HgUCl₅ in Imma, orthorhombic | r2SCAN+rVV10 | maximum local spin magnetic moment μ_spin within a sphere: 1.13 μ_B | ΔE (lowest non-altermagnetic order minus lowest altermagnetic order): -1.2 meV per magnetic atom
Sc₇Si₂Te₂ in Imm2, orthorhombic | r2SCAN | maximum local spin magnetic moment μ_spin within a sphere: 0.38 μ_B